Calculated properties

[DFT-PBEsol] silicon disulfide (#154): crystallographic density Dx = 2.423 g/cm3, mean NN distance = 2.148 Å, unit-cell parameter a = 5.686 Å, lattice parameter c = 6.770 Å, avg. NN distance at the S site (2 neighbors) = 2.151 Å [experiment: SiS2 (orthorhombic, Ibam): density 2.02 g/cm³]
[DFT-PBEsol] In2GaNAs2 (#156): E_form = -0.02 eV atom⁻¹
[DFT-PBE] V2TaNbO8 (#21): E_form = -2.55 eV atom⁻¹
[DFT (r2SCAN)] CuAu-I AlGaAs2, +1.5% (110) biaxial strain: cell volume per atom = 23.2 Å³ per atom
[revPBE] HfRuP (P-62m): D(E) averaged from about 0.2 eV below to about 0.2 eV above EF = 0.607 states/eV per atom
[DFT-PBEsol] MnTi2O4 (#227): cell volume per atom = 10.8 Å³ per atom
[MACE-MPA-0 (machine-learned potential)] ScAlN2 (#123): E_form = -1.43 eV atom⁻¹
[PBEsol+D3(BJ)] C (R-3) (remark: doubtful: it includes the strain energy of another functional's geometry): energy relative to the diamond cubic phase = 814.0 meV atom⁻¹